Computed values

At the r2SCAN level, a small electron polaron in monoclinic SrGa₂Ge₂O₈ (P2₁/c) (remark: no self-trapped carrier was found) shows a trapping energy of 0.00 eV.
According to HSE06, interstitial H in gamma-GaSe (R3m) has a transition level above valence band (+1/-1) of 0.80 eV and a transition level below conduction band (+1/-1) of 1.03 eV.
At the HSE06 level, Cl on O's site next to Ti on Ga's site in beta-Ga2O3 (C2/m) shows a binding energy (positive if they attract) (Cl_O(+1) + Ti_Ga(+1) → Cl_O–Ti_Ga(+2)) of -0.67 eV and a binding energy (positive if they attract) (Cl_O(+1) + Ti_Ga(0) → Cl_O–Ti_Ga(+1)) of -0.04 eV.
At the r²SCAN+rVV10 level, a neutral Mo vacancy in YMo6Te8 (R-3) (Mo-rich) shows a formation energy of 1.89 eV.